Calculated properties

We ran SevenNet-0 (machine-learned potential) on Nb2P5 (Pnma) (ε_biax = -0.5% in the (001) plane) and found that its V/N is 16.0 Å3/atom.
We ran Stillinger-Weber (force field) on Hg2SSe (Pmn21) and found that its V/N is 26.6 Å3/atom.